DFT results

Within r2SCAN+D4, BiHg₃Se₄Br in P6₃mc, no. 186 is found to have a D_calc of 7.75 g/cm3 and an energy above the convex hull of competing phases of 34 meV/atom.
Within r2SCAN, Cs4AgAu3 in P4/mmm is found to have a D_calc of 6.38 g/cm3 and a crystal binding energy relative to isolated atoms of 2.23 eV/atom.
Within PBE, TbScO₃ in Pnma, no. 62 is found to have a D_calc of 6.65 g/cm3 and an energy above the convex hull of competing phases of 22 meV/atom.
Within r2SCAN, TlDyTe₄ in P4/nbm, no. 125 is found to have a D_calc of 7.21 g/cm3 and an energy above the convex hull of competing phases of 14 meV/atom.
LaY₂B₆ in P6/mmm, no. 191 was studied in r2SCAN, where its D_calc equals 5.53 g/cm3, its energy above the convex hull of competing phases equals 100 meV/atom, its crystal binding energy relative to isolated atoms equals 5.99 eV/atom and its D(E_F) equals 0.41 per eV per atom.
Mg4CdSeS4 in I-4 was studied in r2SCAN, where its D_calc equals 2.90 g/cm3, its energy above the convex hull of competing phases equals 53 meV/atom and its crystal binding energy relative to isolated atoms equals 3.67 eV/atom.
BiBr₃ in P6₃/mmc, no. 194 was studied in r2SCAN+D4, where its D_calc equals 2.51 g/cm3 and its energy above the convex hull of competing phases equals 139 meV/atom. In experiments on BiBr3 (P21/c), the density is 5.7 g/cm³ (298 K).
CsI in Fm-3m was studied in r2SCAN, where its D_calc equals 3.65 g/cm3 and its crystal binding energy relative to isolated atoms equals 2.74 eV/atom. In the lab, CsI (CsCl type, Pm-3m) shows a density of 4.51 g/cm³. In the lab, CsI (Pm-3m) shows a cohesive energy of 124.7 kcal/mol.
Within PBE, Cs₂CaVI₆ in Fm3̄m, no. 225 is found to have a D_calc of 4.33 g/cm3, an energy above the convex hull of competing phases of 62 meV/atom and a crystal binding energy relative to isolated atoms of 2.88 eV/atom.
Pd₆CdAl in P4/mmm, no. 123 was studied in r2SCAN, where its D_calc equals 10.60 g/cm3, its crystal binding energy relative to isolated atoms equals 4.12 eV/atom and its D(E_F) equals 0.488 per eV per atom.
Within r2SCAN+rVV10, CaCl₂ in R3̄m, no. 166 is found to have a D_calc of 2.24 g/cm3, an energy above the convex hull of competing phases of 30 meV/atom and a crystal binding energy relative to isolated atoms of 4.39 eV/atom. In the lab, CaCl2 (Pnnm) shows a density of 2.1 g/cm³ (298 K) and a cohesive energy of 1217.4 kJ/mol, or 4.2058 eV per atom (298.15 K, enthalpy of atomisation at 298 K).
Within r2SCAN, Sr₂NiWO₆ in I4/m, no. 87 is found to have a D_calc of 6.99 g/cm3. Experimentally, Sr2NiWO6 (tetragonal double perovskite, I4/m) has a density of 6.97 g/cm³ (powder, nanostructure, 292 K, X-ray density, nanocrystalline, 49 nm crystallites, XRD Rietveld refinement).